Calculated properties

| Crystal | Case | Functional | Force pulling the SiCl3 back (at 185.59 fs) [eV/Å] |
|---|---|---|---|
| Si(111), with one H on each top Si atom, then modified (added HCl: 5.2 per nm²) | recoil ejection of SiCl3 from the surface, kick along the outward normal to the group SiCl3 as a whole, which has 1 Si-Si bond to the surface and whose Si lies 1.72 Å below the highest atom, 1.15 nm² cell at 0 K, one trajectory after a recoil of 6.102 eV | r2SCAN molecular dynamics | -0.03 |